Calculated properties

crystal	symmetry	method	VB1–VB2 splitting in the spin channel of the VBM [eV]
Pa₂Mn₃O₈	C2/m	r²SCAN+U	0.01